Calculated properties

NH3 adsorbed on the clean Ag(111) surface, coverage 0.87 per nm², intact; r2SCAN+rVV10; shortest adsorbate–surface N–Ag distance: 2.38 angstrom; largest N-H bond length change, adsorbed minus free molecule: 0.001 angstrom